Computed values

amorphous SiO2 with 4.1 OH/nm², MoO2Cl2 adsorbed on a full inhibitor layer of phenylphosphonic acid (bound by PhPO3H2 + OH* → PC6H6O3* + H2O; 3.4 per nm²), in-plane cell area 1.45 nm² by optB88-vdW//r2SCAN+rVV10 (remark: not checked against measurements; one patch of a glass that a learned potential made; the slab has a lower form) → non-dissociative adsorption energy (negative if bound) -1.16 eV
amorphous MoO3 with 4.1 OH per nm² (a model of molybdenum's native oxide), bis(ethylcyclopentadienyl)ruthenium adsorbed on a full inhibitor layer of acetic acid (bound by AcOH + OH* → C2H3O2* + H2O; 4.1 per nm²), less one molecule per cell,, 1.46 nm² cell by rev-vdW-DF2//r2SCAN+rVV10 (remark: not checked against measurements; a structure isn't fully relaxed; one patch of a glass that a learned potential made; the reference layer relaxed to a lower form) → non-dissociative adsorption energy (negative if bound) -0.66 eV
clean TiN (100) facet, WCl5 adsorbed on a full inhibitor layer of bis(dimethylamino)dimethylsilane (bound by SiMe2(NMe2)2 → SiC4H12N* + C2H6N*; 1.1 per nm²), in-plane cell area 1.78 nm² by rev-vdW-DF2//r2SCAN+rVV10 (remark: not checked against measurements; its electronic state is in doubt) → non-dissociative adsorption energy (negative if bound) -2.61 eV
amorphous Al2O3 with 7.2 OH/nm², bis(acetylacetonato)dioxomolybdenum adsorbed, in-plane cell area 2.22 nm² by optB88-vdW//r2SCAN+rVV10 (remark: not checked against measurements; includes a surface proton's move; one patch of a glass that a learned potential made; the slab has a lower form) → non-dissociative adsorption energy (negative if bound) -2.26 eV
amorphous HfO2 with 6.7 OH/nm², Ge2H6 adsorbed, in-plane cell area 1.19 nm² by r2SCAN+rVV10 (remark: not checked against measurements; one patch of a glass that a learned potential made) → non-dissociative adsorption energy (negative if bound) -0.62 eV
clean W(110), bis(diethylamino)silane adsorbed on a full inhibitor layer of aniline (bound by aniline → C6H6N* + ½ H2; 2.7 per nm²), less one molecule per cell,, in-plane cell area 1.48 nm² by r2SCAN+rVV10 (remark: not checked against measurements) → non-dissociative adsorption energy (negative if bound) -2.65 eV
clean Cu(111), (tert-butylimido)tris(dimethylamido)tantalum adsorbed on a full inhibitor layer of butanethiol (bound by BuSH → C4H9S* + ½ H2; 6.1 per nm²), less one molecule per cell,, in-plane cell area 1.48 nm² by optB88-vdW//r2SCAN+rVV10 (remark: not checked against measurements) → non-dissociative adsorption energy (negative if bound) -0.94 eV
bare cubic TaN(100), distorted, tetrakis(dimethylamido)hafnium adsorbed on a full inhibitor layer of (dimethylamino)trimethylsilane (bound by SiMe3(NMe2) → SiC5H14N* + ½ H2; 1.9 per nm²), less one molecule per cell,, 1.54 nm² cell by optB88-vdW//r2SCAN+rVV10 (remark: not checked against measurements; its electronic state is in doubt; the ideal slab's distortion is peculiar to this cell) → non-dissociative adsorption energy (negative if bound) -1.48 eV
model Ru native oxide: disordered RuO2 overlayer on Ru(0001), 3.8 OH per nm², MoCl5 adsorbed on a full inhibitor layer of acetylacetone (enol) (bound by Hacac + OH* → C5H7O2* + H2O; 2.5 per nm²), in-plane cell area 1.57 nm² by r2SCAN+rVV10 (remark: not checked against measurements; includes a rearrangement of the surface; one patch of a glass that a learned potential made) → non-dissociative adsorption energy (negative if bound) -1.67 eV
clean Ru(0001), tetrakis(dimethylamido)hafnium adsorbed on a full inhibitor layer of 1-octanethiol (bound by OctSH → C8H17S* + ½ H2; 5.7 per nm²), less one molecule per cell,, in-plane cell area 1.57 nm² by r2SCAN+rVV10 (remark: not checked against measurements; the reference layer relaxed to a lower form) → non-dissociative adsorption energy (negative if bound) -0.62 eV
clean Ta(110), tricarbonyl(trimethylenemethane)ruthenium adsorbed, in-plane cell area 1.23 nm² by rev-vdW-DF2//r2SCAN+rVV10 (remark: this method missed its lab check on desorption; the adsorbed molecule has a nearly broken bond) → non-dissociative adsorption energy (negative if bound) -7.00 eV
hydroxylated rutile SnO2(110) carrying 4.7 terminal OH per nm² and 4.7 bridging OH per nm², MoO2Cl2 adsorbed on a full inhibitor layer of (dimethylamino)trimethylsilane (bound by SiMe3(NMe2) + H* → SiC3H9* + C2H7N; 2.3 per nm²), in-plane cell area 1.29 nm² by HSE06-D3(BJ)//r2SCAN+rVV10 (remark: not checked against measurements; sensitive to the slab's thickness) → non-dissociative adsorption energy (negative if bound) -0.47 eV